r2SCAN on r2SCAN+rVV10 geometries predicts that a surface Ru atom (bonded to 9 Ru, and to Cl of the adsorbate; 1.2 Å below the adsorbate-free surface's top heavy atom; one of 3 alike) beside reacted GeCl4 (split into Cl2Ge (on O and Ru) and 2 × Cl (on Ru)) on Ru(0001)-p(2×2)-O (θ = 1/4, hcp sites) (adsorption density 0.99 nm⁻²) (remark: other products may be lower) has a Bader atomic charge q(Ru) in the electronic ground state of 0.12 e, a final-state partial charge on Ru from Bader analysis, including the charge of the core hole of -0.17 e and a difference between the highest and lowest initial-state Ru 3d5/2 shifts of like atoms of 0.15 eV. r2SCAN on r2SCAN+rVV10 geometries predicts that a surface Ru atom (bonded to 6 Al and 4 Ru, and to N of the adsorbate; 0.1 Å above the adsorbate-free surface's top heavy atom; one of 2 alike) beside intact adsorbed benzotriazole on bare (110) face of RuAl (adsorption density 1.00 nm⁻²) has a Bader atomic charge q(Ru) in the electronic ground state of -1.39 e and a final-state partial charge on Ru from Bader analysis, including the charge of the core hole of -1.29 e.